silicon-I, (C_i + Pt_Si) complex, charge +1, spin 1/2, about Cs symmetry, nucleus: Si with 1 C at 1.81 Å and 3 Si at 2.34 to 2.39 Å, 1.81 Å from the atom with the most spin by r²SCAN on HSE06 geometries => atomic spin population (Voronoi partitioning) 0.006 electrons